Simulation summary

Calculations on the initial uptake of SnCl4 with no inhibitor on bare Si(100), with buckled dimers (p(2×2)) versus methylated amorphous SiO2 (a model of SiOCH), with 2.8 Si-CH3 and 1.4 OH per nm² (precursor at 10 Pa) with transition-state theory on r2SCAN+rVV10 (no better than guessing on published processes) (remark: this method missed its lab check on sticking probabilities; first steps on ideal surfaces, not a film's selectivity; one patch of a glass that a learned potential made; the slab may have a lower form; this approach missed its lab check on selectivity; uptake on bare Si may be too high) yield a log₁₀ of the uptake rate on bare Si relative to that on SiOCH (T = 250 °C) of 6.1, a log₁₀ of the uptake rate on bare Si relative to that on SiOCH (T = 400 °C) of 5.7 and a log₁₀ of the uptake rate on bare Si relative to that on SiOCH (T = 550 °C) of 5.3.